Computed values

1. BiBrSe4Sn3 (Cm): HSE06 theoretical minimum direct band gap 0.82 eV
2. B2 lithium aluminide: r²SCAN frequency of the highest optical mode at q = 0 neglecting LO–TO splitting 419 cm⁻¹, lowest optical phonon frequency 419 cm⁻¹, RMS phonon frequency 296 cm⁻¹
3. AgCdI3 (R-3): HSE06 theoretical minimum direct band gap 2.91 eV, theoretical density 5.19 g/cm³, E_compound − E_competing phases 42 meV per atom
4. LiCaAlF6 (LiCAF) (P-31c): r²SCAN magnetization M 0.0 μB per atom